Calculations on an Ir_i center in alpha-GaN (net spin moment: 1 μB for charge +2, 0 μB for charge +1) with DD-r2SCAN (remark: one charge is never the lowest (negative U); such barriers missed their lab check, and real ones can be far lower) yield an Eb,n (classical, CC diagram, q = +2 before capture) of 1.24 eV, a Marcus electron-capture barrier, q = +2 of 1.46 eV, a classical activation energy for hole capture at charge +1, from the CC diagram of 0.20 eV and an activation barrier for capture of a hole at charge +1, Marcus model of 0.13 eV.

With r2SCAN on r2SCAN+rVV10 geometries, we obtain for a surface Cu atom (bonded to 9 Cu, and to O of the adsorbate; 0.1 Å above the adsorbate-free surface's top heavy atom; one of 3 alike) beside reacted N2O (split into N2 (on Cu) and O (on Cu)) on clean Cu(111) surface (areal coverage of 1.14 per square nanometer) (remark: other products may be lower) a ground-state partial charge on Cu from Bader analysis of 0.24 e and a q_Bader(Cu) with the core hole (hole charge included) of 0.71 e.

Calculations on gaseous HfOF⁻ (singlet, anion of: fluorooxohafnium) with ωB97X-D3(BJ) yield a Hirshfeld partial charge on hafnium of -0.05 e, a Hirshfeld partial charge on oxygen of -0.60 e and a Hirshfeld partial charge on fluorine of -0.35 e.

With r2SCAN ΔSCF, we obtain for an O atom (neighbours In at 2.11 Å (which has 5 O), In at 2.12 Å (6 O), In at 2.21 Å (5 O), In at 2.32 Å (6 O)) in non-crystalline In–Ga–Zn oxide with [In]:[Ga]:[Zn] = 2:1:1 (pristine structure from quench run 4) (remark: not checked against measurements; a learned potential made the glass) an O 1s XPS binding energy shift vs. the mean over O atoms in the defect-free film of 0.11 eV.

Calculations on tetragonal (P42/nmc) ZrO2 with Al on 6.25% of the cation sites, Gd on 6.25% of the cation sites and compensating vacancies on 3.12% of the O sites (stress-free, one quasi-random Zr28Al2Gd2O62 cell) with r2SCAN+rVV10 yield a mean BEC of Al of 3.17 e, a mean BEC of Zr of 5.35 e, a mean BEC of Gd of 4.06 e and a mean BEC of O of -2.65 e.

With r2SCAN ΔSCF, we obtain for a Zn atom (with a share of the trapped electrons; neighbours O at 1.95, 1.99 and 2.07 Å; nearest metal In at 2.67 Å; 1.75 Å from the defect) at an O vacancy holding one H (charge -1; as H on metal; the missing O was bonded to 3 Ga; nearest metals In at 1.6 Å, Zn at 1.7 Å, In at 2.6 Å, Ga at 2.7 Å and Zn at 3.9 Å) in non-crystalline In–Ga–Zn oxide with [In]:[Ga]:[Zn] = 1:2:1 (remark: not checked against measurements; a learned potential made the glass; metals trap two of the electrons, and in HSE06 such forms are almost never as stable as charge +1; without the cell's charged background, about 0.2 eV higher per unit of positive charge) a Zn 2p XPS binding energy shift vs. the mean over Zn atoms in the defect-free film of -0.03 eV.

Calculations on the band of the Si-H stretch of SiH2 bonded to two O (2 modes per cell) at the reacting site after the step O-SiH3* + H2O → O-SiH2(OH)* + H2 (earlier: SiH3(NiPr2) binds at O-H and loses NiPr2 as HNiPr2) on α-cristobalite SiO2(101) surface with 4.9 single silanol groups per nm² (computational cell 1.6 nm² in area) with r2SCAN+rVV10 (remark: not checked against measurements; the product may have lower forms) yield an IR intensity per cell from the dynamic dipole normal to the surface of 40 km/mol.

With r2SCAN-D4/SMD//B3LYP-D4, we obtain for the aqueous cleavage of the Si-O bond of Si((CH2)3NH2)(OH)2-OSiH3 (a cluster model of a low-k film or a silane's monolayer) by OH⁻ (plus 3 explicit H2O, etchant conc. 1 M, proceeding associatively) (remark: this method missed its lab check) an overall free-energy barrier ΔG‡ (25 °C, largest climb from the reactants or any earlier minimum) of 63.4 kJ mol⁻¹ and a log10(k_Eyring/s⁻¹) per bond at 25 °C with 1 mol/L etchant of 1.7.

Calculations on Zn+Zr co-substituted AlN in the zinc blende structure (cation site fractions: Zn 25%, Zr 25%) (σ = 0, single SQS configuration, Al24Zn12Zr12N48) with HSE06 on r2SCAN+rVV10 geometries (remark: not checked against measurements) yield a valence band offset relative to the wurtzite phase (anion-aligned) of -0.11 eV and a CBM relative to wurtzite CBM (aligned at the anions) of -0.52 eV.

With HSE06, we obtain for a V_O center in hexagonal La2O3 [No. 164] (charge -2, spin 1, on the O site with 4 La at a mean 2.39 Å, about C3v symmetry, nucleus: La with 6 O at 2.42 to 2.81 Å, with the most spin) (remark: hardly checked against measurements for such a metal; the orbital term is left out, and may be large; the isotropic part lacks core polarization) a principal ¹³⁹La hyperfine coupling of smallest magnitude of 209 MHz, an intermediate-magnitude principal value of the HFC tensor A(¹³⁹La) of 209 MHz and a largest-magnitude principal value of the HFC tensor A(¹³⁹La) of 221 MHz.

Calculations on gaseous InH3 with PBE0-D3(BJ) yield an In-H bond length (central atom to ligand) of 1.725 Å, an IAO net atomic charge on the central indium atom of 0.55 e and a Bader charge of the central In atom of 1.10 e.

With scalar-relativistic PBE0, we obtain for an isolated Pd⁰–Sb⁰ atom pair (zero of energy at infinitely separated atoms, lowest electronic state obtained) (remark: not checked against measurements) an interatomic potential at 1.4 Å of 44.09 eV, an interatomic potential at 1.5 Å of 27.43 eV, an interatomic potential at 1.6 Å of 16.68 eV, an interatomic potential at 1.8 Å of 5.175 eV, an interatomic potential at 2 Å of 0.504 eV and an interatomic potential at 2.2 Å of -1.222 eV.